Simulation summary

Within r²SCAN molecular dynamics, the recoil ejection of H2O from the surface of a-HfO2 dosed with 5.0 HBr per nm², starting from the bare surface (whole H2O group kicked along the outward surface normal, 1 O–Hf bond to the surface, group's O atom 3.60 Å below the topmost atom, 1.19 nm² cell, 0 K) (remark: not checked against measurements; a learned potential made the glass) is found to have an estimated asymptotic outward kinetic energy of H2O for an initial recoil energy of 4.315 eV of 0.17 eV.